Calculated properties

One impact of a neutral 25 eV Kr atom on bare W(110) (incident along the normal, on a line that passes 0.87 Å from W at the top and 0.84 Å from W 2.1 Å below the top, slab at 0 K) was studied in r2SCAN molecular dynamics (remark: one trajectory, not a mean), where its KE of reflected Kr equals 9.09 eV, its energy ratio E<sub>1</sub>/E<sub>0</sub> of the scattered Kr projectile equals 36.4 %, its off-normal exit angle of the reflected Kr projectile equals 34 degrees and its angle between the incident and final velocities of the scattered Kr equals 146 degrees.

Within r2SCAN meta-GGA, As on the Si site at the (114)[1-10] symmetric tilt grain boundary in C11b MoSi<sub>2</sub> (solute at the most compressed Si site of the GB, 1 atom per 0.81 nm²) (remark: not checked against measurements) is found to have an impurity segregation energy with respect to a substitutional lattice site in bulk MoSi<sub>2</sub> (negative if bound) of 0.15 eV.

Within binary-encounter-Bethe (BEB) theory on G0W0 levels//ωB97X-D3(BJ), gaseous RuOF3 (name: trifluorooxoruthenium) (remark: not checked against measurements) is found to have a total electron-impact ionization cross section at 100 eV of 9.53 Å², a total electron-impact ionization cross section at 200 eV of 8.69 Å², a total electron-impact ionization cross section at 500 eV of 5.72 Å² and a total electron-impact ionization cross section at 1000 eV of 3.64 Å².

Within HSE06 hybrid DFT, a substitutional gold impurity at the antimony site (Au<sub>Sb</sub>) in orthorhombic antimony selenide (Wyckoff position 4c, coordinated by 6 Se at an average distance of 2.95 Å) is found to have a lowest stable charge state of -2 e.

Within r2SCAN on r2SCAN+rVV10 geometries, the adsorbed product of the step O-H* + AlMe2(OiPr) → O-AlMe(OiPr)* + CH4 on hydroxylated wurtzite ZnO(10-10) with 3.0 terminal OH, 3.0 bridging OH and 3.0 H<sub>2</sub>O per nm² (at a coverage of 0.75/nm²) (remark: the product may have lower forms) is found to have a change in the vacuum energy level from the adsorbate-free to the adsorbate-covered surface of 0.11 eV.

Within B3LYP-D4/C-PCM with no outer waters, [Hg(C<sub>2</sub>H<sub>3</sub>N<sub>3</sub>)<sub>2</sub>(H<sub>2</sub>O)<sub>3</sub>]2+ in water (distorted square pyramidal, singlet, ligand bound by 2 ring N, protonated at ring N ×2; ligand, in any protonation state: 1,2,4-triazole) (remark: a structure keeps a stray imaginary mode) is found to have a harmonic wavenumber of the highest-frequency mode of 3844 cm^-1.

Within rev-vdW-DF2, the reaction SiH2Cl2* → SiHCl2* + H* on Co/Si-terminated CoSi(100) precovered with 3.4 CH2CHCH2 per nm² (1.17 nm² cell) (remark: this method missed its lab check on clean surfaces' barriers; the layer rearranges into a higher form than its reference, and a lower one may exist) is found to have a reverse reaction barrier with respect to separately adsorbed products of 0.28 eV, an E<sub>TS</sub> relative to the gas-phase reactant of -0.86 eV and a change in apparent activation energy relative to the clean surface, both measured from the gas phase of 0.51 eV.

gaseous TeCl2 (name: tellurium dichloride) was studied in binary-encounter-Bethe (BEB) theory on G0W0 levels//ωB97X-D3(BJ) (remark: not checked against measurements), where its total electron-impact ionization cross section at 10 eV equals 0.337 Å², its total electron-impact ionization cross section at 12 eV equals 0.856 Å², its total electron-impact ionization cross section at 15 eV equals 2.70 Å², its total electron-impact ionization cross section at 20 eV equals 5.75 Å², its total electron-impact ionization cross section at 30 eV equals 9.50 Å² and its total electron-impact ionization cross section at 50 eV equals 12.0 Å².